Simulation summary

Within r2SCAN+rVV10, the etch step (*O)3SiF + HBr(g) → (*O)2SiBrF + *OH (HBr breaking the Si-O back bond) on α-cristobalite SiO$_2$(101) surface with 4.9 single silanols/nm² (1.63 nm² supercell) (remark: so low a frequency is only rough) is found to have a lower bound on the transition state's imaginary frequency of 44 cm-1.
the gas-phase reaction Nb(NtBu)(NEt2)3 → Nb(NtBu)H(NEt2)2 + EtN=CHMe was studied in ωB97M(2)//PBE0-D3(BJ) (remark: not checked against measurements), where its reaction enthalpy at 298 K equals 161.5 kJ/mol.